DFT results

r2SCAN+rVV10 gives Bi on Te's site in rhombohedral Sb2Te3 (space group R-3m) (on the 6c site with 3 Sb neighbours at a mean 3.00 Å) a Bader charge of the Bi atom (defect charge -1) of 0.14 e.